amorphous In-Zn oxide (In:Zn = 1:5), Zn atom (with a share of the trapped electrons; neighbours O at 1.96, 2.03 and 2.24 Å; nearest metal Zn at 2.52 Å; 1.94 Å from the defect) at an O vacancy holding one H (charge -1; as H on metal; the missing O was bonded to 1 In and 3 Zn; nearest metals Zn at 1.7 Å, Zn at 1.9 Å, In at 2.1 Å, Zn at 2.6 Å and Zn at 2.9 Å)
functional: r²SCAN ΔSCF
remark: not checked against measurements; a learned potential made the glass; it may ionize in a larger cell; metals trap two of the electrons, and in HSE06 such forms are almost never as stable as charge +1; without the cell's charged background, about 0.2 eV higher per unit of positive charge
Zn 2p core-level binding energy shift relative to the Zn average in the defect-free film: -0.42 eV